Compound; Theory; Remark; ΔE of reaction with adsorbates at infinite separation [eV]
MoBr₄* + SiH₃* → MoBr₃* + SiH₃Br* on the Si-terminated hexagonal MoSi₂(10-11) surface; rev-vdW-DF2; "this method puts whole depositions too far uphill; the surface itself rearranges"; 0.57